Computed values

| Crystal | Symmetry | Functional | Orientationally averaged effective hole mass (harmonic average) [m_e] |
|---|---|---|---|
| Al3InP2Sb2 | P3m1, No. 156 | r2SCAN+D3(BJ)-ATM | 0.278 |